| Crystal | Space group | System | Method | Result |
|---|---|---|---|---|
| Ca7Cu8NiO16 | Amm2 | - | hybrid DFT (HSE06) | total magnetic moment per atom 0.0 Bohr magnetons per atom |
| CsZr₄O₃N₃ | P2₁/m, no. 11 | - | DFT (r2SCAN) | ρ 5.42 g/cc; energy above the lowest-energy combination of other phases 86 meV atom⁻¹; cohesive energy per atom 6.62 eV per atom; DOS at E_F 0.20 per eV per atom |
| CuMg₃₀GaTi₈N₃₂ | P1, no. 1 | - | r2SCANh | calculated band gap in the presence of spin-orbit coupling 1.87 eV; ρ 3.33 g/cc; energy above the lowest-energy combination of other phases 63 meV atom⁻¹ |
| YGa3Te6 | P-31c | (10-11) surface | r2SCAN+rVV10 | E_surf 0.4 J/m^2 |
| CaFe2O4-type strontium yttrium oxide | - | - | DFT (r2SCAN) | total magnetic moment per atom 0.0 Bohr magnetons per atom |
| NaInSn₃Se₂S₆ | P3̄m1, no. 164 | - | hybrid DFT (HSE06) | calculated lowest direct bandgap 2.03 eV |
| MnV₂O₃ | C2/m, no. 12 | - | DFT (r2SCAN) | maximum atomic magnetic moment μ_max 4.06 μ_B; magnetic polarization J 0.00 T; energy advantage of parallel spin alignment over the best alternative arrangement -293 meV per magnetic atom |
| BiInO₄ | P2/c, no. 13 | - | hybrid DFT (HSE06) | calculated lowest direct bandgap 1.18 eV; calculated band gap in the presence of spin-orbit coupling 1.22 eV |